First-principles data

With DFT (PBEsol), we obtain for W self-diffusion along the coincidence interface of W(110) with Al-terminated α-Al2O3(0001) (domain-matched at 11:4 surface unit cells, 7.1° twist, Al₂O₃ carrying strains of 3% and -3.4%) (remark: the same calculation in r2SCAN missed its lab check; an idealized interface; metastable, as the host can rebuild around the defect; the cell's two interfaces act on each other across the thin layer) a [1̄11] diffusion activation energy, migration plus any defect formation of 2.71 eV and a [11̄2] diffusion activation energy, migration plus any defect formation of 2.71 eV.